DFT results

Nb-Ag-Au compound NbAgAu3 (No. 8) / PBEsol+DMFT / largest screened d-shell local moment in the paramagnetic phase 0.523 μB / largest unscreened (instantaneous) d-shell local moment 1.871 μB / mass enhancement m*/m 1.270
tantalum niobium nitride TaNb3N4 (No. 35) / PBEsol+DMFT / largest screened d-shell local moment in the paramagnetic phase 0.045 μB / largest unscreened (instantaneous) d-shell local moment 1.569 μB
Ta-Nb-W compound TaNbW3 (No. 107) / PBEsol+DMFT / largest screened d-shell local moment in the paramagnetic phase 0.078 μB / largest unscreened (instantaneous) d-shell local moment 1.705 μB / mass enhancement m*/m 1.014
La2Ru3Mn (R-3m) / PBEsol+DMFT / largest screened d-shell local moment in the paramagnetic phase 3.235 μB / largest unscreened (instantaneous) d-shell local moment 3.477 μB
tin vanadium sulfide SnVS4 (No. 10) / PBEsol+DMFT / largest screened d-shell local moment in the paramagnetic phase 0.769 μB / largest unscreened (instantaneous) d-shell local moment 1.881 μB / mass enhancement m*/m 1.658
Zr-Ru-Co compound Zr2RuCo3 (No. 166) / PBEsol+DMFT / largest screened d-shell local moment in the paramagnetic phase 0.288 μB / largest unscreened (instantaneous) d-shell local moment 1.508 μB / mass enhancement m*/m 1.403
calcium manganese fluoride CaMnF6 (No. 148), under uniaxial strain of -4.5% in the [0001] direction, other dimensions fixed / PBEsol+DMFT / largest screened d-shell local moment in the paramagnetic phase 2.945 μB / largest unscreened (instantaneous) d-shell local moment 3.092 μB
titanium nickel phosphide TiNiP (No. 194) / PBEsol+DMFT / largest screened d-shell local moment in the paramagnetic phase 0.149 μB / largest unscreened (instantaneous) d-shell local moment 1.594 μB / mass enhancement m*/m 1.209
Ti-Pt-Hg compound TiPtHg (No. 129) / PBEsol+DMFT / largest screened d-shell local moment in the paramagnetic phase 0.236 μB / largest unscreened (instantaneous) d-shell local moment 1.629 μB / mass enhancement m*/m 1.193
Hf-V-Pt compound Hf2VPt (No. 225) / PBEsol+DMFT / largest screened d-shell local moment in the paramagnetic phase 1.293 μB / largest unscreened (instantaneous) d-shell local moment 2.201 μB / mass enhancement m*/m 2.068
LiYPdSn (F-43m) / PBEsol+DMFT / largest screened d-shell local moment in the paramagnetic phase 0.000 μB / largest unscreened (instantaneous) d-shell local moment 0.736 μB
strontium vanadium oxide SrVO2 (No. 12) / PBEsol+DMFT / largest screened d-shell local moment in the paramagnetic phase 2.890 μB / largest unscreened (instantaneous) d-shell local moment 2.979 μB
CsTiO6Br (No. 149) / PBEsol+DMFT / largest screened d-shell local moment in the paramagnetic phase 0.000 μB / largest unscreened (instantaneous) d-shell local moment 1.148 μB
Ti-Fe-Ni-Al compound TiFeNiAl (No. 216) / PBEsol+DMFT / largest screened d-shell local moment in the paramagnetic phase 0.497 μB / largest unscreened (instantaneous) d-shell local moment 1.721 μB / mass enhancement m*/m 1.606
Ta-Co compound TaCo (No. 221), lattice fixed to that of VCo / PBEsol+DMFT / largest screened d-shell local moment in the paramagnetic phase 0.393 μB / largest unscreened (instantaneous) d-shell local moment 1.451 μB / mass enhancement m*/m 1.449
Ti3N2 (R-3c) / PBEsol+DMFT / largest screened d-shell local moment in the paramagnetic phase 0.073 μB / largest unscreened (instantaneous) d-shell local moment 1.520 μB / mass enhancement m*/m 1.171
NiCuSb2 (P-3m1) / PBEsol+DMFT / largest screened d-shell local moment in the paramagnetic phase 0.028 μB / largest unscreened (instantaneous) d-shell local moment 0.957 μB / mass enhancement m*/m 1.087
CrTiSi3C5 (No. 156), +0.5% biaxial strain parallel to (0001) / PBEsol+DMFT / largest screened d-shell local moment in the paramagnetic phase 1.826 μB / largest unscreened (instantaneous) d-shell local moment 2.437 μB
VSb2 (I4/mcm), -2% biaxial strain in the (110) plane / PBEsol+DMFT / largest screened d-shell local moment in the paramagnetic phase 0.420 μB / largest unscreened (instantaneous) d-shell local moment 1.912 μB / mass enhancement m*/m 1.344
titanium molybdenum zirconium nitride Ti2MoZr6N3 (No. 12) / PBEsol+DMFT / largest screened d-shell local moment in the paramagnetic phase 0.186 μB / largest unscreened (instantaneous) d-shell local moment 1.794 μB / mass enhancement m*/m 1.082
cobalt gallium germanide CoGaGe (No. 129) / PBEsol+DMFT / largest screened d-shell local moment in the paramagnetic phase 0.300 μB / largest unscreened (instantaneous) d-shell local moment 1.379 μB / mass enhancement m*/m 1.508
WMoSi2C4 (P3m1) / PBEsol+DMFT / largest screened d-shell local moment in the paramagnetic phase 0.162 μB / largest unscreened (instantaneous) d-shell local moment 1.728 μB / mass enhancement m*/m 1.081
niobium monosulfide (NbS) (No. 187), -2% biaxial strain parallel to (10-10) / PBEsol+DMFT / largest screened d-shell local moment in the paramagnetic phase 0.137 μB / largest unscreened (instantaneous) d-shell local moment 1.714 μB / mass enhancement m*/m 1.112
Mn-Fe-Ni-Ga compound MnFeNiGa (No. 216), pressure: 10 GPa / PBEsol+DMFT / largest screened d-shell local moment in the paramagnetic phase 3.005 μB / largest unscreened (instantaneous) d-shell local moment 3.286 μB
BaFeRuO6 (P312) / PBEsol+DMFT / largest screened d-shell local moment in the paramagnetic phase 2.886 μB / largest unscreened (instantaneous) d-shell local moment 3.135 μB
Y-Ru-Zn compound Y4RuZn3 (No. 123) / PBEsol+DMFT / largest screened d-shell local moment in the paramagnetic phase 0.029 μB / largest unscreened (instantaneous) d-shell local moment 1.452 μB / mass enhancement m*/m 1.016
zirconium palladium oxide ZrPd2O6 (No. 162), -1% [1-100] uniaxial strain / PBEsol+DMFT / largest screened d-shell local moment in the paramagnetic phase 0.000 μB / largest unscreened (instantaneous) d-shell local moment 1.099 μB
Nb-Ru-Al compound Nb2RuAl3 (No. 194) / PBEsol+DMFT / largest screened d-shell local moment in the paramagnetic phase 0.147 μB / largest unscreened (instantaneous) d-shell local moment 1.752 μB / mass enhancement m*/m 1.131
chromium sulfide Cr3S2 (No. 139) / PBEsol+DMFT / largest screened d-shell local moment in the paramagnetic phase 0.809 μB / largest unscreened (instantaneous) d-shell local moment 2.145 μB / mass enhancement m*/m 1.675
aluminum niobium carbide AlNb2C2 (No. 71) / PBEsol+DMFT / largest screened d-shell local moment in the paramagnetic phase 0.096 μB / largest unscreened (instantaneous) d-shell local moment 1.690 μB / mass enhancement m*/m 1.077
hafnium tantalum niobium carbide HfTaNbC2 (No. 44), -2% biaxial strain parallel to (001) / PBEsol+DMFT / largest screened d-shell local moment in the paramagnetic phase 0.052 μB / largest unscreened (instantaneous) d-shell local moment 1.673 μB / mass enhancement m*/m 1.028
Ta3Mo (Immm) / PBEsol+DMFT / largest screened d-shell local moment in the paramagnetic phase 0.085 μB / largest unscreened (instantaneous) d-shell local moment 1.708 μB / mass enhancement m*/m 1.019